Simulation summary

* ZnAl4As4S [R3m]: PET-OMat-S (machine-learned potential) formation energy -0.54 eV/atom
* AlRhF$_6$ [R$\bar{3}$, No. 148], -3% uniaxial strain along [1-100]: DFT (PBEsol) lowest optical phonon at the zone centre (negative if imaginary) 164.8 cm⁻¹, mean electronic relative permittivity 2.980, long-wavelength refractive index (mean over directions) 1.726